First-principles data

An In atom (bonded to 6 O; to 5 O without the defect; 2.74 Å from the defect) at interstitial H (charge -1; as a hydroxyl; nearest metals In at 2.7 Å, In at 2.7 Å, In at 2.9 Å, In at 3.3 Å and In at 3.3 Å) in amorphous ternary oxide containing indium and zinc in a mole ratio of 5 to 1 was studied in LAK on r²SCAN geometries (remark: such values missed their lab check, which had only other elements; a learned potential made the glass; metals trap two of the electrons, and in HSE06 such forms are almost never as stable as charge +1; includes a lasting rearrangement of the glass), where its ¹¹⁵In nuclear quadrupole coupling constant (C_Q) equals -270 MHz. An In atom (bonded to 6 O; 3.85 Å from the defect) at interstitial H (charge -1; as a hydroxyl; nearest metals In at 2.4 Å, In at 2.7 Å, In at 2.7 Å, In at 3.3 Å and In at 3.4 Å) in amorphous In-Zn oxide (In:Zn = 2:1) was studied in r²SCAN (remark: such values missed their lab check, which had only other elements; a learned potential made the glass; it may ionize in a larger cell; metals trap two of the electrons, and in HSE06 such forms are almost never as stable as charge +1; the sign means little, as η is near 1), where its ¹¹⁵In nuclear quadrupole coupling constant (C_Q) equals -178 MHz and its EFG asymmetry parameter η equals 0.94. An In atom (bonded to 5 O; 2.82 Å from the defect) at an O vacancy holding one H (charge +1; as H on metal; the missing O was bonded to 3 In and 1 Ga; nearest metals Ga at 1.7 Å, In at 2.4 Å, In at 2.4 Å, In at 2.8 Å and Zn at 3.5 Å) in amorphous In-Ga-Zn oxide (In:Ga:Zn = 5:1:6) was studied in r²SCAN (remark: such values missed their lab check, which had only other elements; a learned potential made the glass), where its ¹¹⁵In nuclear quadrupole coupling constant (C_Q) equals 261 MHz and its EFG asymmetry parameter η equals 0.12. An In atom (bonded to 6 O; 2.93 Å from the defect) at interstitial H (charge -1; as H on metal; nearest metals In at 1.7 Å, In at 2.7 Å, In at 2.9 Å, In at 3.3 Å and In at 3.4 Å) in amorphous ternary oxide containing indium and gallium in a mole ratio of 2 to 1 was studied in LAK on r²SCAN geometries (remark: such values missed their lab check, which had only other elements; a learned potential made the glass; usually not the lowest form at this charge; includes a lasting rearrangement of the glass), where its ¹¹⁵In nuclear quadrupole coupling constant (C_Q) equals 127 MHz. An In atom (bonded to 6 O at 2.02 to 2.49 Å) in In$_{2}$O$_{3}$ in the amorphous state (defect-free, quenched sample 6) was studied in r²SCAN (remark: such values missed their lab check, which had only other elements; a learned potential made the glass), where its ¹¹⁵In nuclear quadrupole coupling constant (C_Q) equals -304 MHz and its EFG asymmetry parameter η equals 0.34. Within r²SCAN, an In atom (bonded to 5 O at 2.07 to 2.33 Å) in amorphous In-Ga-Zn oxide (In:Ga:Zn = 2:3:1) (defect-free, quenched sample 7) (remark: such values missed their lab check, which had only other elements; a learned potential made the glass; the sign means little, as η is near 1) is found to have a ¹¹⁵In nuclear quadrupole coupling constant (C_Q) of 206 MHz and an EFG asymmetry parameter η of 0.97. Within r²SCAN, an In atom (with a share of the trapped electrons; neighbours O at 2.25, 2.26, 2.26 and 2.36 Å; nearest metal Zn at 3.04 Å; 1.9 Å from the defect) at an O vacancy with one H 2.6 Å away (charge -1; as H on metal; the missing O was bonded to 3 In; the metals nearest to the vacant site are In at 1.9 Å, In at 2.2 Å, In at 2.3 Å, In at 2.9 Å and Zn at 3.2 Å) in non-crystalline In–Ga–Zn oxide with [In]:[Ga]:[Zn] = 10:1:1 (remark: such values missed their lab check, which had only other elements; a learned potential made the glass; it may ionize in a larger cell; metals trap two of the electrons, and in HSE06 such forms are almost never as stable as charge +1) is found to have a ¹¹⁵In nuclear quadrupole coupling constant (C_Q) of -198 MHz and an EFG asymmetry parameter η of 0.83. Within LAK on r²SCAN geometries, an In atom (with a share of the trapped electrons; neighbours O at 2.16, 2.17, 2.30 and 2.36 Å; nearest metal Ga at 2.66 Å; 4.73 Å from the defect) at an O vacancy holding one H (charge -1; as H on metal; the missing O was bonded to 2 In and 1 Ga; nearest metals In at 2.0 Å, Ga at 2.2 Å, In at 2.3 Å, In at 3.4 Å and Ga at 3.6 Å) in non-crystalline In–Ga–Zn oxide with [In]:[Ga]:[Zn] = 3:1:1 (remark: such values missed their lab check, which had only other elements; a learned potential made the glass; metals trap two of the electrons, and in HSE06 such forms are almost never as stable as charge +1) is found to have a ¹¹⁵In nuclear quadrupole coupling constant (C_Q) of -321 MHz and an EFG asymmetry parameter η of 0.38. An In atom (bonded to 6 O at 2.14 to 2.28 Å) in non-crystalline In–Ga–Zn oxide with [In]:[Ga]:[Zn] = 2:1:3 (defect-free, quenched sample 6) was studied in r²SCAN (remark: such values missed their lab check, which had only other elements; a learned potential made the glass), where its ¹¹⁵In nuclear quadrupole coupling constant (C_Q) equals -107 MHz and its EFG asymmetry parameter η equals 0.68.